1. Al(EtCp)I adsorbed on Al/Co-terminated CoAl(110): rev-vdW-DF2 shortest bond from adsorbate Al to surface Co 2.42 Å, shortest bond from adsorbate Al to surface Al 2.53 Å, shortest bond from adsorbate C to surface Co 2.08 Å, shortest bond from adsorbate C to surface Al 2.29 Å, longest C-C bond length within the adsorbate 1.54 Å, Al-C bond length within the adsorbate 2.20 Å